Ti₅Ta₂C₂N₆ in P1
functional: a learned potential, which relaxed it where DFT didn't
average atomic volume at the MLIP-relaxed geometry: 10.28 Å3/atom
MLIP formation energy of the MLIP-relaxed structure: -1.370 eV per atom
energy above the convex hull after relaxation with a machine-learned potential alone: 95 meV per atom

CsRu₂PtP₃ in F222
functional: a learned potential, which relaxed it where DFT didn't
average atomic volume at the MLIP-relaxed geometry: 23.77 Å3/atom
MLIP formation energy of the MLIP-relaxed structure: -0.540 eV per atom
energy above the convex hull after relaxation with a machine-learned potential alone: 71 meV per atom

LuRuGa in Pnma
functional: a learned potential, which relaxed it where DFT didn't
average atomic volume at the MLIP-relaxed geometry: 17.94 Å3/atom
MLIP formation energy of the MLIP-relaxed structure: -0.571 eV per atom
energy above the convex hull after relaxation with a machine-learned potential alone: 10 meV per atom

Cs₂ZnO₂ in I4/mmm
functional: a learned potential, which relaxed it where DFT didn't
average atomic volume at the MLIP-relaxed geometry: 26.16 Å3/atom
MLIP formation energy of the MLIP-relaxed structure: -1.459 eV per atom
energy above the convex hull after relaxation with a machine-learned potential alone: 62 meV per atom

ZrVSe in P4/nmm
functional: the learned potential PET-OMATPES, at its own relaxed structure and not DFT's
average atomic volume at the MLIP-relaxed geometry: 19.75 Å3/atom
MLIP formation energy of the MLIP-relaxed structure: -0.507 eV per atom
energy above the convex hull after relaxation with a machine-learned potential alone: 532 meV per atom

PbSnAsSe in F-43m
functional: a learned potential, which relaxed it where DFT didn't
average atomic volume at the MLIP-relaxed geometry: 25.45 Å3/atom
MLIP formation energy of the MLIP-relaxed structure: -0.221 eV per atom
energy above the convex hull after relaxation with a machine-learned potential alone: 86 meV per atom

K2Cu9S6 in P422
functional: the learned potential PET-MAD, at its own relaxed structure and not DFT's
average atomic volume at the MLIP-relaxed geometry: 16.83 Å3/atom
MLIP formation energy of the MLIP-relaxed structure: -0.477 eV per atom
energy above the convex hull after relaxation with a machine-learned potential alone: 21 meV per atom

Ba₃MgAl₈ in P4/mmm
functional: a learned potential, which relaxed it where DFT didn't
average atomic volume at the MLIP-relaxed geometry: 26.07 Å3/atom
MLIP formation energy of the MLIP-relaxed structure: -0.249 eV per atom
energy above the convex hull after relaxation with a machine-learned potential alone: 36 meV per atom

Ga₂Ti₂V₂N₃ in P-3m1
functional: a learned potential, which relaxed it where DFT didn't
average atomic volume at the MLIP-relaxed geometry: 11.29 Å3/atom
MLIP formation energy of the MLIP-relaxed structure: -1.144 eV per atom
energy above the convex hull after relaxation with a machine-learned potential alone: 29 meV per atom

MgNiGa in Pnma
functional: a learned potential, which relaxed it where DFT didn't
average atomic volume at the MLIP-relaxed geometry: 15.07 Å3/atom
MLIP formation energy of the MLIP-relaxed structure: -0.315 eV per atom
energy above the convex hull after relaxation with a machine-learned potential alone: 56 meV per atom

Ti₅TaCN₆ in P1
functional: a learned potential, which relaxed it where DFT didn't
average atomic volume at the MLIP-relaxed geometry: 10.17 Å3/atom
MLIP formation energy of the MLIP-relaxed structure: -1.463 eV per atom
energy above the convex hull after relaxation with a machine-learned potential alone: 115 meV per atom

Zr₄Au₂O in P4/mmm
functional: a learned potential, which relaxed it where DFT didn't
average atomic volume at the MLIP-relaxed geometry: 17.55 Å3/atom
MLIP formation energy of the MLIP-relaxed structure: -1.148 eV per atom
energy above the convex hull after relaxation with a machine-learned potential alone: 57 meV per atom

WReGa in P4/nmm
functional: a learned potential, which relaxed it where DFT didn't
average atomic volume at the MLIP-relaxed geometry: 14.84 Å3/atom
MLIP formation energy of the MLIP-relaxed structure: -0.069 eV per atom
energy above the convex hull after relaxation with a machine-learned potential alone: -9 meV per atom

Na₂Ru₃Rh₃P₅ in I-4m2
functional: a learned potential, which relaxed it where DFT didn't
average atomic volume at the MLIP-relaxed geometry: 14.81 Å3/atom
MLIP formation energy of the MLIP-relaxed structure: -0.628 eV per atom
energy above the convex hull after relaxation with a machine-learned potential alone: 35 meV per atom

TaCo₂Ni in P4/mmm
functional: a learned potential, which relaxed it where DFT didn't
average atomic volume at the MLIP-relaxed geometry: 11.94 Å3/atom
MLIP formation energy of the MLIP-relaxed structure: -0.234 eV per atom
energy above the convex hull after relaxation with a machine-learned potential alone: 16 meV per atom

BaV₂Ge₂ in I4/mmm
functional: a learned potential, which relaxed it where DFT didn't
average atomic volume at the MLIP-relaxed geometry: 21.65 Å3/atom
MLIP formation energy of the MLIP-relaxed structure: -0.280 eV per atom
energy above the convex hull after relaxation with a machine-learned potential alone: 232 meV per atom